Simulation summary

Crystal & Symmetry & Theory & Remark & Pb$_{2}$CdSe$_{2}$Te–Pb$_{2}$CdS$_{2}$Te mixing energy (P3m1 endmembers as reference) [meV per atom] \\
\hline
Pb2CdSeSTe & Cm & r2SCAN+SOC & doubtful: it includes the strain energy of another functional's geometry & 2.808 \\